Calculated properties

| Formula | Space group | Theory | V/N [A^3/atom] |
|---|---|---|---|
| Ga$_2$Al$_3$N$_3$P$_2$ | R3m | DFT (r2SCAN) | 14.2 |